## SrCaAg₃ (Cmcm), sodium dopant on a calcium site, sublattice concentration 1/6
PET-OMat-S (machine-learned potential) results
energy of substitution: 0.7 eV

## Mg₂Cd₂STe₃ (Pm), arsenic dopant on a sulfur site, sublattice concentration 1/4
DFT-r2SCAN results
energy of substitution: 2.5 eV

## Y₂AuP₂O (C2/m), sulfur dopant on an oxygen site, sublattice concentration 1/6
SevenNet-0 (machine-learned potential) results
energy of substitution: 3.2 eV

## Ga₆AlP₃As₄ (Cm), titanium dopant on a gallium site (site 3 of 6), sublattice concentration 1/18
DFT-PBEsol results
energy of substitution: 0.7 eV

## Pb₇S₃SeTe₃ (Cm), gold dopant on a lead site (site 4 of 7), sublattice concentration 1/21
r2SCAN+rVV10+SOC results
remark: doubtful: it includes the strain energy of another functional's geometry
energy of substitution: 2.1 eV

## Ac3O4I (P4/mmm), Te substituting for I, 1 in 4
MS1 results
remark: doubtful: it includes the strain energy of another functional's geometry
energy of substitution: 2.2 eV

## Nb₃WAl₂C₂ (P3m1), silicon dopant on a carbon site (next to 6 Nb), sublattice concentration 1/8
DFT-r2SCAN results
energy of substitution: 3.7 eV

## BaCaMg (I4mm), Ag substituting for Mg, 1 in 9
DFT-HSE06 results
energy of substitution: -0.3 eV

## Sr2RhPtN (P4/mmm), C substituting for N, 1 in 6
MACE-MPA-0 (machine-learned potential) results
energy of substitution: 1.0 eV

## Ni₃Al₈ (C2/m), copper dopant on a nickel site (next to 12 Al), sublattice concentration 1/9
r2SCAN+rVV10 results
energy of substitution: 0.8 eV

## Ti₂GaC MAX phase, chlorine dopant on a carbon site, sublattice concentration 1/8
DFT-PBEsol results
remark: doubtful
energy of substitution: 1.3 eV

## Heusler NbCo₂Al, nickel dopant on a cobalt site, sublattice concentration 1/16
DFT-r2SCAN results
energy of substitution: -0.1 eV

## Pb₄S₂SeTe (R3̄m), bismuth dopant on a lead site (next to 3 S and 3 Se), sublattice concentration 1/16
MACE-MPA-0 (machine-learned potential) results
energy of substitution: 0.6 eV

## AgCu3Al12 (Fmmm), Pd substituting for Cu (next to 4 Ag and 8 Al), 1 in 6
r2SCAN+rVV10 results
energy of substitution: -1.3 eV

## La₃Ir₈In (Cm), silver dopant on an iridium site (site 2 of 4), sublattice concentration 1/24
BEEF-vdW results
remark: doubtful: it includes the strain energy of another functional's geometry
energy of substitution: 0.5 eV

## Nb₃B₂ (P4/mbm), germanium dopant on a niobium site (6-fold site), sublattice concentration 1/18
DFT-r2SCAN results
energy of substitution: 3.8 eV